A neutral V_Mg center in Mg2Y2Cu in #15 (cell size N_atoms = 30) was studied in r2SCAN+SOC, where its N(E) within ~0.4 eV of EF equals 0.821 states/eV per atom.